Simulation summary

Formula; Space group; Case; Theory; Remark; Result
interstitial H near the interface of ZrO2/SiO2 on Si(001); -; 2.0 Å into the amorphous ZrO2 from interface 3, the second interface of SiO2 with ZrO2, bonded to 1 O at charge +1, bonded to 2 Zr at charge -1; HSE06; "one site in one model; not converged with the cell's size; its depth differs with its charge; this method missed its lab check; includes rebonding"; mass-weighted structural difference between the equilibrium geometries in charge states +1 and -1 10.3 amu^½ Å
rhombohedral YOF; R-3m; Ni on Y's site; DD-RSH-CAM; "a further charge may be stable; the carriers may be the host's own; a charge may not be stable; this method missed its lab check"; "highest stable charge q 2 e; lower limit of the stable charge states -3 e"
B3 AlAs; -; La_Al–V_Al complex, in the most stable geometry along its diffusion pathway; DD-r2SCAN; not checked against measurements; "algebraically smallest eigenvalue of Pij, the elastic dipole tensor, in the -3 charge state with EF at the valence-band edge (positive if the crystal expands) -3.4 eV; second-largest principal value of the elastic dipole tensor Pij at q = -3 with the Fermi level at the valence band edge (positive sign for expansion) 9.9 eV; highest elastic dipole principal value for the defect with charge -3, Fermi level at the top of the valence band (expansion positive) 11.5 eV"
bare Al(111) surface; -; "band of the C-O stretch of CO bonded to Mo (the higher in wavenumber of 2 such; one mode per cell) at the reacting site after the step Mo(CO)6 → Mo(CO)5* + CO*, in-plane cell area of 1.1 nm²"; r2SCAN+rVV10; "not checked against measurements; the product may have lower forms"; infrared band strength per cell for out-of-plane polarisation 870 km/mol